DFT results

- H-covered Si(111), reaction Ge2H6(g) + H* → GeH3* + GeH4(g) (exchange with a surface group; the molecule's Ge atom gives one of its own H atoms to the leaving group, and takes the surface's) at a surface Si atom, 1.15 nm² cell: r2SCAN+rVV10 (remark: not checked against measurements; the saddle covers only part of the step) transition-state energy relative to the adsorbed state 1.51 eV, apparent barrier referenced to separated reactants 1.30 eV, E_b,rev referenced to the adsorbed products 1.62 eV, E_a,overall incl. desorption (largest energy increase from any state to a later one) 1.51 eV
- Ge(110), with one H on each top Ge atom, etch step (*Ge)(*GeH)2GeH + H2O(g) + H2O(g) → (*GeH)2GeH(OH) + *GeH + H2O(g) (H2O breaking the Ge-Ge back bond, with a second H2O as the proton's relay), 1.36 nm² cell: rev-vdW-DF2//r2SCAN+rVV10 (remark: r2SCAN+rVV10 missed its lab check on barriers) intrinsic activation barrier (referenced to the adsorbed reactants) 1.58 eV, ΔE‡ measured from the separated reactants 1.09 eV, reverse activation barrier with respect to the adsorbed final state 0.62 eV
- methyl-functionalized amorphous SiO2 (model of SiOCH) with 2.8 Si-CH3/nm² and 1.4 OH/nm², reaction Ru(chd)(CO)3 → Ru(chd)(CO)2* + CO (Ru(chd)(CO)3 = tricarbonyl(1,3-cyclohexadiene)ruthenium), A = 1.45 nm² per cell: ωB97M-V//r2SCAN+rVV10 (remark: r2SCAN+rVV10 missed its lab check on barriers; one patch of a glass that a learned potential made; the slab may have a lower form) ΔE‡ (from the adsorbed state) 1.59 eV, transition-state energy referenced to the reactants at infinite separation 0.89 eV
- 2×1-reconstructed Si0.5Ge0.5(100) surface, one H per dimer atom, etch step (*Si)GeF3 + HF(g) → *SiH + GeF4(g) (HF breaking the last Ge-Si back bond; once the site has reacted with 2 HF), initial bond lengths at one Ge site: Ge–F 1.72, 1.74, 1.74 Å, Ge–Si 2.39 Å, cell area 1.22 nm²: rev-vdW-DF2//r2SCAN+rVV10 (remark: r2SCAN+rVV10 missed its lab check on barriers; a lower path may exist; one random arrangement of the alloy) ΔE‡ relative to the adsorbed state 1.99 eV, energy of the TS referenced to the separated reactants 1.63 eV, reverse barrier height referenced to the adsorbed products 1.54 eV